Formula  Space group  Method  Remark  E_form [eV atom⁻¹]
cubic Ba2ZrTiO6  Fm-3m, No. 225  GGA-PBEsol  -  -3.31
rhombohedral ordered Cd0.2Zn0.8Se  R3m, No. 160  vdW-DF-cx  doubtful: it includes the strain energy of another functional's geometry  -0.58